Simulation summary

Calculations on ZrMoMn2Ru4 (R-3m) (-1.5% biaxial strain in the (0001) plane) with DFT (PBEsol) yield an a of 4.267 Å, a lattice constant c of 21.57 Å, a theoretical density of 10.27 g/cm³, an average nearest-neighbor distance ⟨dNN⟩ of 2.608 Å, a smallest first-neighbour distance of manganese of 2.601 Å and a maximum distance from Mn to its first-shell neighbors of 3.060 Å.

With DFT (PBE), we obtain for TlBiSe2 (R-3m) a calculated Eg^dir of 0.176 eV.